Simulation summary

CuInTeS (I212121) / r²SCAN / B_0: 59 GPa
HfPd4In3 (I4/mmm, No. 139) / r²SCAN / modulus of rigidity: 46 GPa / Young's modulus E: 124 GPa
Hf2PdAl3 (P63/mmc) / r²SCAN / B_0: 140 GPa
Ca3GeSi2O9 (10-1) (P-1, No. 2) / r²SCAN / γ_surf: 0.85 J/m2